Calculated properties

crystal, space group, case, functional, remark, formation energy [eV atom⁻¹]
Zr2Pd2AlSb, I-42d, -, PBEsol, -, -0.79
TaO2I, Cmcm, "sheet, 1 layer", r²SCAN+D3(BJ), -, -2.43
N1 V2 Zn1, R-3m, -, PBEsol, -, -0.76
Co3 Fe1 Pd2, P-3m1, -, PBEsol, -, 0.12
Bi8 S5 Se1, C2/m, -, r²SCAN+D3(BJ), doubtful: it includes the strain energy of another functional's geometry, -0.30
Ag3 Mg2 Rh1 Sc2, I4/mmm, -, OFR2, doubtful: it includes the strain energy of another functional's geometry, -0.37
Co1 Ti3, Imm2, -, HSE06, doubtful: it includes the strain energy of another functional's geometry, -0.02
Y4Ag2InGa, R-3m, -, LDA, doubtful: it includes the strain energy of another functional's geometry, -0.51